{"formula": "GdO2", "sg": "C2/m", "case": "(001) surface, ending in O over Gd, from the bulk band edges", "xc": "DFT (r2SCAN)", "ionization energy [eV]": 5.7}
{"formula": "alpha′-Ag3In", "sg": "Pm-3m", "case": "(111) surface plane, outermost layer Ag3In, subsurface Ag3In", "xc": "DFT (r2SCAN)", "surface energy [J/m2]": 0.7}